Simulation summary

Compound	Space group	Case	Functional	Largest lasting moment of a d shell in the paramagnet [μB]	Largest instantaneous moment of a d shell [μB]
Hf4Cr2CN5	P-3m1	neutral C vacancy, 48-atom cell	PBEsol+DMFT	2.806	3.073